First-principles data

| crystal | symmetry | method | remark | energy of formation [eV/atom] | measured |
|---|---|---|---|---|---|
| BaCaF2 | R-3m | HSE06 | - | -3.0 | - |
| Ag₂CdSiSe₂Te₂ | C2 | r2SCAN | - | -0.3 | - |
| ordered In₀.₂₅Ga₀.₇₅Se₀.₈₇₅S₀.₁₂₅ | P3m1 | PET-MAD-S 1.6+D3(BJ) (machine-learned potential) | - | -0.7 | - |
| Mo₂P₃ | P6̄m2 | HSE06 | - | -0.6 | - |
| IrCoSi₂ | Pmn2₁ | r2SCAN | - | -0.6 | - |
| Sc2HfCu | P4/mmm | MACE-MPA-0 (machine-learned potential) | - | -0.1 | - |
| ordered Cs₀.₅Rb₁.₅Te | P4̄m2 | WC | - | -1.0 | - |
| VNbN₂ | Pmm2 | TM | - | -1.2 | - |
| Ti₃Mo₃IrCu | R3 | r²SCAN+SOC | - | -0.3 | - |
| Ge₂N₂O | Cmc2₁ | OFR2 | - | -0.6 | - |
| Ga₃PAsSb | P3m1 | r²SCAN+SOC | - | -0.3 | - |
| Cu2Al2SeSTe2 | C2 | PBEsol+D3 | doubtful: it includes the strain energy of another functional's geometry | -0.5 | - |
| PbCd₂STe₂ | P3m1 | HSE06 | - | -0.5 | - |
| Cu₂As | P4/nmm | LDA | doubtful: it includes the strain energy of another functional's geometry | 0.0 | - |
| Zr₄PtCu | Cmmm | r2SCAN | - | -0.5 | - |
| Mg3ZnSi2O8 | R-3m | RPA@r²SCAN | - | -2.9 | - |
| Al₂Y | I4/mmm | LDA | - | -0.3 | Al2Y (Fd-3m): formation enthalpy = -151 kJ/mol (298 K) |
| NaTaOCl₄ | C2 | rVV10 | - | -2.0 | - |
| ordered InP₀.₅As₀.₂₅Sb₀.₂₅ | R3m | r²SCAN+D4 | - | -0.3 | - |
| V₂Pd₅Rh | I4/mmm | PBEsol | - | -0.2 | - |
| Sc₆PtAuIn₄ | I4/mmm | r2SCAN | - | -0.7 | - |
| ordered Hf₀.₇₅Zr₀.₂₅O₂ | P2/m | HSE06 | - | -3.7 | - |
| KAuSeS | Pmc2₁ | PBEsol+D3(BJ) | doubtful: it includes the strain energy of another functional's geometry | -0.6 | - |
| ordered Hf₀.₇₅Ti₀.₂₅N | Pmmm | r²SCAN+rVV10 | - | -2.0 | - |